DFT results

[r²SCAN with semicore states] a-InGaZnO4 cooled at a rate of 3 × 10¹² K/s, O atom (bonded to 1 In and 2 Ga at 1.84 to 2.32 Å), defect-free, melt-quenched sample 8 (remark: such values missed their lab check; a learned potential made the glass): ¹⁷O quadrupole coupling constant (C_Q) = 4.03 MHz
[r²SCAN ΔSCF on r²SCAN+rVV10 geometries] bare Ru(0001), surface Ru atom (bonded to 9 Ru, and to Cl and W of the adsorbate; 0.1 Å above the adsorbate-free surface's top heavy atom; one of 2 alike) beside the adsorbed product of the step WCl4* → WCl3* + Cl* (earlier: WCl5 dissociates at its bond to Cl), coverage 0.99 per nm² (remark: its lab check passed, but had no case like this; the product may have lower forms): ruthenium 3d5/2 electron binding energy below the Fermi level after calibration against a single experimental peak = 279.69 eV, Ru 3d5/2 chemical shift referenced to the substrate's own Ru 3d5/2 line = -0.31 eV, Ru 3d5/2 XPS shift due to initial-state effects, measured from the substrate's own peak = -0.25 eV, Ru 3d5/2 XPS shift due to final-state effects, measured from the substrate's own peak = -0.06 eV
[transition-state theory on rev-vdW-DF2//r²SCAN+rVV10] methylated amorphous SiO2 (a model of SiOCH), with 2.8 Si-CH3 and 1.4 OH per nm², reaction C-H* + RuO4 → C-(RuO4·H)* at a full inhibitor layer of butyl(dimethylamino)dimethylsilane (bound by SiMe2(nBu)(NMe2) + H* → SiC6H15* + C2H7N; 0.7 per nm²), 1.45 nm² cell, gas at 10 Pa (remark: not checked against measurements; one patch of a glass that a learned potential made; the slab may have a lower form; with estimated vibrations): log10 of the first-order rate constant for reaction of the adsorbed species, in s⁻¹, at 250 °C = 0.9
[r²SCAN + T-matrix and Boltzmann transport] β-trisilicon tetranitride, niobium on the silicon site, +1 charge state, excluding phonon scattering by free carriers, isotropic average (remark: this method missed its lab check on dopants that give free carriers; the defect's scattering is probably a little low; may not be converged in the phonon mesh; this method makes the pure crystal's conductivity far too high; a defect's relative effect may be much too large): threshold defect concentration (10% decrease in lattice thermal conductivity κ_lat, 300 K) = 3e+18 cm^-3, threshold defect concentration (50% decrease in lattice thermal conductivity κ_lat, 300 K) = 4.7e+19 cm^-3
[optB88-vdW//rev-vdW-DF2] decomposition of adsorbed SiCl2N(C(CH3)(NCH(CH3)2))(CH(CH3)2) to adsorbed N,N'-diisopropylacetamidinate and adsorbed SiCl2 on the Ni termination of δ-Ni2Si(100) (indexed with b < a < c), iPr-amd: N,N'-diisopropylacetamidinate (remark: the same calculation in rev-vdW-DF2 missed its lab check): activation energy from the adsorbed reactant = 0.52 eV
[B2GP-PLYP-D3(BJ)//ωB97X-D3(BJ)] gas-phase dissociation Ni(C2Me2)(CO)3 → Ni(CO)3 + MeC≡CMe, C2Me2: 2-butyne (remark: not checked against measurements): dissociation energy at 0 K = 1.04 eV
[HISS] baddeleyite-type hafnium(IV) oxide, boron in an interstitial position, net spin moment: 0 μB for charge +3, 1 μB for charge +2, metastable defect configuration for charge +3 (remark: one charge is never the lowest (negative U); this method missed its lab check): (+2/+3) CTL above the VBM = 4.77 eV, (+2/+3) CTL below the CBM = 1.80 eV
[RPBE//rev-vdW-DF2] PhEt overlayer on Mo(110), 1.12 nm² cell, PhEt: ethylbenzene (remark: not checked against measurements; a forced packing, past saturation): E_ads per adsorbate at 3.6 nm⁻² (average, negative = bound) = 1.25 eV
[transition-state theory on r²SCAN+rVV10] bare Si(111)-(2×2) surface with adatoms, reaction Si2H6(g) → SiH3* + SiH3* (dissociative adsorption; SiH3 goes to the Si adatom and SiH3 to the Si rest atom) at an adatom and the nearest rest atom (bare Si and bare Si), 1.54 nm² slab cell (remark: this method missed its lab check on barriers): log10 of the surface reaction rate constant in s⁻¹, starting from the adsorbed state, at 800 °C = 9.2, log10 of the surface reaction rate constant in s⁻¹, starting from the adsorbed state, at 1000 °C = 9.6